Calculated properties

Hf6C5 (C2/m, No. 12) by r2SCAN → calculated energy band gap 0.00 eV
MnFePd3Pt3 (P2/m, No. 10), constrained to the MnFePd3Ni3 lattice by PBEsol → mean nearest-neighbor separation 2.583 angstrom, mean bond length between the Pt site and its 12 nearest neighbours 2.607 angstrom
Zn2STe (R3m, No. 160), -0.8% isotropic strain within the (0001) plane by Stillinger-Weber (force field) → V/N 24.1 A^3/atom
rutile-type vanadium(II) fluoride, +1% biaxial strain in (001), no Poisson relaxation by PBE → electron band mass 0.56 mₑ
NbTiSi2 (Cmmm, No. 65) by PBE (remark: doubtful) → average DOS within approximately ±0.2 eV of the Fermi level 0.516 states/eV per atom
InAlN2 (P3m1), -3% uniaxial strain along [0001] by PBEsol (remark: doubtful) → static dielectric constant ε0 10.6
Ta3Zr2C5 (I4/mmm, No. 139) by PET-MAD-S 1.6 (machine-learned potential) (remark: without LO-TO splitting) → highest optical phonon frequency at Γ 618 cm-1
InB2N3 (Cmc2_1, No. 36) by PBEsol → lattice parameter along the a axis 2.779 angstrom, unit-cell edge length b 16.16 angstrom, unit-cell edge length c 4.424 angstrom, volumetric mass density 5.968 g/cc, mean nearest-neighbor separation 1.666 angstrom, shortest In–neighbor distance in the first coordination shell 2.114 angstrom
TiWC (P3m1, No. 156) by r2SCAN (remark: doubtful: it includes the strain energy of another functional's geometry) → formation energy from the elements -0.53 eV/atom
Co3Fe (Pm-3m, No. 221) by PBE → elastic stiffness constant C12 170.4 GPa, elastic stiffness constant C44 127.8 GPa, maximum atom-resolved spin moment 2.605 μ_B, Poisson's ratio (Voigt–Reuss–Hill average) 0.315, isotropic aggregate VP 6.012 km/s, polycrystalline transverse sound velocity 3.125 km/s
YSc2AlN4 (I-4m2, No. 119) by PBEsol → electron band mass 0.20 mₑ
MgCdZn2Te4 (Cm, No. 8), +1.5% isotropic strain within the (001) plane by PBE+D3(BJ) → orientationally averaged effective hole mass (harmonic average) 0.242 mₑ, strain energy 2.239 meV per atom, average of the two in-plane principal stresses (tension taken as positive) 0.798 GPa
Al (Fm-3m) by SCAN → average DOS within approximately ±0.2 eV of the Fermi level 0.371 states/eV per atom, average Fermi velocity 15.26 10⁵ m/s, Voigt–Reuss–Hill shear modulus 22.15 GPa, polycrystalline Young's modulus (Hill) 60.74 GPa, elastic stiffness constant C11 107.9 GPa, elastic stiffness constant C12 63.99 GPa [lab value: shear modulus 25 GPa (approximate), Young's modulus 70 GPa (thin rod), C11 108 GPa (fcc, single crystal, 298 K), C12 61 GPa (fcc, single crystal)]
zinc pyroarsenate (Zn2As2O7) (C2/m, No. 12), +2% [010] uniaxial strain, lateral dimensions fixed by r2SCAN → mean nearest-neighbor separation 1.758 angstrom, shortest O–neighbor distance in the first coordination shell 1.689 angstrom, maximum distance from O to its first-shell neighbors 1.719 angstrom
W3MoGeSi7 (Amm2, No. 38), -3% isotropic strain within the (010) plane by r2SCAN → maximum distance from Ge to its first-shell neighbors 2.632 angstrom, out-of-plane strain normal to (010) 1.564 %
Hg2Mg4Se5Te (P3m1, No. 156) by PBEsol → calculated energy band gap 0.00 eV
zinc blende aluminum phosphide, -1.6% axial strain in the [110] direction by PBEsol+D3 → calculated energy band gap 1.27 eV [lab value: unstrained AlP (zincblende, F-43m): band gap 2.45 eV (298 K, indirect)]
scandium nitride (ScN) (P6_3mc, No. 186), constrained to the InN lattice by PBEsol → lowest ω_opt(Γ) (< 0 if imaginary) 169.5 cm-1
CaHg5 (F-43m, No. 216) by PBE → volumetric mass density 10.73 g/cc, mean nearest-neighbor separation 3.229 angstrom, lattice parameter along the a axis 8.643 angstrom, average first-shell bond length around the Hg site 3.283 angstrom
Al4PSb3 (Pmm2), +2% biaxial strain in the (001) plane by PET-OMat-S (machine-learned potential) (remark: without LO-TO splitting) → highest optical phonon frequency at Γ 376 cm-1
TiSi3O8 (C2, No. 5), constrained to the GeSi3O8 lattice by PBE0 → calculated energy band gap 6.91 eV
HfGeSiO6 (P2, No. 3) by PBE → mean bond length between the Hf site and its 4 nearest neighbours 1.952 angstrom
HfSTe, sheet, -1.2% biaxial strain in its plane by LDA+SOC (remark: doubtful) → WF 4.85 eV
PdNi3 (Cmmm), -0.5% uniaxial strain along [001] by MACE-MPA-0 (machine-learned potential) → strain energy 0.217 meV per atom, σ (uniaxial, tension positive) -1.150 GPa